[r2SCAN ΔSCF on r2SCAN+rVV10 geometries] bare Mo(110) surface, O atom (in CO; bonded to C, and to 2 Mo of the surface) of the adsorbed product of the step Ru(dmbd)(CO)3 → Ru(dmbd)(CO)2* + CO* (dmbd = 2,3-dimethylbutadiene), coverage 0.89 × 10¹⁴ cm⁻² (remark: not checked against measurements; the product may have lower forms): O 1s core-electron binding energy shift (ΔCEBE) relative to O attached to C in an isolated Ru(dmbd)(CO)3 molecule, after adding the adsorbate-free slab's work function = -2.94 eV, initial-state part of the O 1s shift (relative to O bonded to C in gaseous Ru(dmbd)(CO)3, after adding the adsorbate-free surface's work function) = 0.20 eV, final-state (screening) part of the O 1s shift (relative to O bonded to C in gaseous Ru(dmbd)(CO)3, after adding the adsorbate-free surface's work function) = -3.14 eV
[LAK ΔSCF on r2SCAN geometries] low-density amorphous InGaZnO4 (5.24 g/cm³), O atom (neighbours Ga at 1.89 Å (which has 4 O), In at 2.25 Å (5 O), In at 2.29 Å (5 O), In at 2.36 Å (5 O); 2.66 Å from the defect) at an O vacancy (charge +2; the missing O was bonded to 1 In, 1 Ga and 1 Zn; nearest metals In at 2.2 Å, Zn at 2.7 Å, Ga at 2.8 Å, Zn at 3.0 Å and Zn at 3.2 Å) (remark: not checked against measurements; a learned potential made the glass; without the cell's charged background, about 0.2 eV higher per unit of positive charge): O 1s binding energy relative to the average for oxygen in the defect-free film = 0.41 eV
[PBEsol ΔSCF on r2SCAN geometries] beta-Ga2O3 (space group C2/m), Y on Ga's site, charge 0, on the Ga site with 6 O at 1.94 to 2.07 Å, atom: O with 3 Ga at 1.86 to 1.98 Å, 3.1 Å from the defect (remark: such values missed their lab check): oxygen 1s core-electron binding energy minus its value at the same site in the defect-free lattice = 0.20 eV, O 1s BE shift referenced to the mean over O sites in the pristine host = 0.31 eV
[HSE06 ΔSCF on r2SCAN+rVV10 geometries] low-cristobalite SiO2 (101) facet terminated by single silanols at 4.9/nm², O atom (in C2H8NOSi; bonded to H and Si; accepting an H bond from O, donating an H bond to O) of the adsorbed product of the step O-SiH(NMe2)2* + H2O → O-SiH(NMe2)(OH)* + HNMe2 (earlier: SiH(NMe2)3 binds at O-H and loses NMe2 as HNMe2), coverage 0.61 × 10¹⁴ cm⁻² (remark: not checked against measurements; the product may have lower forms): shift in O 1s core ionisation energy relative to oxygen attached to 2 H in H2O gas = -1.56 eV
[r2SCAN ΔSCF] amorphous In-Ga-Zn oxide (In:Ga:Zn = 1:2:1), O atom (neighbours Ga at 1.83 Å (which has 4 O), In at 2.10 Å (6 O), In at 2.14 Å (5 O)), defect-free, quenched sample 4 (remark: not checked against measurements; a learned potential made the glass): O 1s binding energy relative to the average for oxygen in the defect-free film = -0.04 eV
[HSE06 ΔSCF] SiO2-covered Si(001) (model #2), O atom (bonded to 2 Si at 1.61 to 1.62 Å with an angle of 133°; 2.2 Å from the defect's centre; 5.2 Å into the amorphous SiO2 from the interface) at an O vacancy (charge 0; 3.9 Å into the amorphous SiO2 from the interface) in a stack (remark: atoms' shifts narrowly missed their lab check; one small model of the interface): XPS binding-energy shift of O 1s from the same atom's defect-free value = -0.14 eV
[PBEsol ΔSCF on r2SCAN geometries] monoclinic HfO2, Mg–Si complex (Mg_Hf–Si_Hf), charge -2, atom: O with 1 Si at 1.64 Å, 1 Hf at 2.06 Å and 1 Mg at 2.08 Å, 1.6 Å from the defect (remark: such values missed their lab check): oxygen 1s core-electron binding energy minus its value at the same site in the defect-free lattice = 0.15 eV, O 1s BE shift referenced to the mean over O sites in the pristine host = -0.09 eV
[r2SCAN ΔSCF] bixbyite In2O3 (space group Ia-3), Li on In's site, charge -2, on the In site with 6 O at 2.13 to 2.23 Å, atom: O with 1 Li at 2.06 Å and 3 In at 2.13 to 2.17 Å, 2.1 Å from the defect (remark: such values missed their lab check): O 1s binding energy shift with respect to the pristine bulk = -1.29 eV, initial-state component of the oxygen 1s XPS chemical shift, referenced to the defect-free host = -1.33 eV, final-state contribution to the O 1s core-level shift relative to the perfect crystal = 0.04 eV
[r2SCAN ΔSCF] amorphous 5:1:6 indium-gallium-zinc oxide, O atom (neighbours Ga at 1.91 Å (which has 3 O), Zn at 1.96 Å (4 O), Zn at 2.02 Å (4 O), Zn at 2.05 Å (4 O); 2.48 Å from the defect) at an O vacancy (charge 0; the missing O was bonded to 1 In, 1 Ga and 2 Zn; nearest metals Ga at 1.5 Å, In at 2.0 Å, Zn at 2.1 Å, Zn at 2.8 Å and Zn at 2.9 Å) (remark: not checked against measurements; a learned potential made the glass): O 1s binding energy relative to the average for oxygen in the defect-free film = 0.51 eV
[HSE06 ΔSCF] bixbyite-In2O3(001)/a-Al2O3 heterostructure, O atom (bonded to 4 Al at 1.78 to 2.11 Å; 5.4 Å into the amorphous Al2O3 from the interface) in a stack (remark: atoms' shifts narrowly missed their lab check; one small model of the interface; includes this model's interface dipole): core-level O 1s binding-energy shift (relative to the mean line inside the bixbyite In2O3) = 0.87 eV
[r2SCAN ΔSCF on HSE06 geometries] Al2O3/cation-terminated In0.5Ga0.5As(001), O atom (bonded to 4 Al at 1.80 to 2.08 Å; 4.2 Å from the defect's centre; 4.2 Å into the amorphous Al2O3 from the interface) at an O vacancy (charge +2; 3.3 Å into the amorphous Al2O3 from the interface) in a stack (remark: atoms' shifts narrowly missed their lab check; one small model of the interface; the alloy is an ordered stand-in): core-level shift (CLS) of O 1s from its mean binding energy inside the pristine (defect-free) amorphous Al2O3 = 1.51 eV
[r2SCAN ΔSCF] amorphous 3:1:2 indium-gallium-zinc oxide, O atom (neighbours In at 2.16 Å (which has 5 O), In at 2.16 Å (5 O), Ga at 2.17 Å (5 O), In at 2.24 Å (6 O)), quenched structure 4, no defects (remark: not checked against measurements; a learned potential made the glass): O 1s binding energy relative to the average for oxygen in the defect-free film = -0.52 eV
[r2SCAN ΔSCF on r2SCAN+rVV10 geometries] Ru(0001), with a quarter layer of O in hcp hollows (2×2), O atom (bonded to C, and to Ru of the surface) of intact adsorbed HCOOH, coverage 0.99 per nm² (remark: not checked against measurements): ΔBE(O 1s) vs. O bonded to C in HCOOH(g) (adsorbate-free surface work function Φ added) = -1.44 eV, initial-state contribution to the oxygen 1s chemical shift from oxygen bonded to carbon in HCOOH vapour, corrected by adding the adsorbate-free substrate's work function = 1.79 eV, core-hole screening part of the O 1s CLS relative to O bonded to C in an isolated HCOOH molecule, with the pre-adsorption surface work function added to the binding energy = -3.23 eV
[HSE06 ΔSCF on r2SCAN geometries] α-Al2O3, C–O complex (C_Al–O_i), charge -3, atom: O with 1 C at 1.25 Å and 2 Al at 1.93 to 2.02 Å, part of the defect (remark: such values missed their lab check): O 1s binding energy shift with respect to the pristine bulk = -0.55 eV
[r2SCAN ΔSCF] monoclinic ZrO2 (space group P21/c), C on O's site next to interstitial H, charge +1, on the O site with 3 Zr at 2.05 to 2.16 Å, atom: O with 1 C at 1.50 Å and 3 Zr at 2.18 to 2.23 Å, 1.5 Å from the defect (remark: such values missed their lab check): oxygen 1s core-electron binding energy minus its value at the same site in the defect-free lattice = 1.90 eV, O 1s BE shift referenced to the mean over O sites in the pristine host = 1.67 eV, initial-state contribution to the O 1s core-level shift relative to the same site in the perfect crystal = 1.78 eV, final-state term of the O 1s CLS (referenced to the equivalent site in the defect-free bulk) = 0.12 eV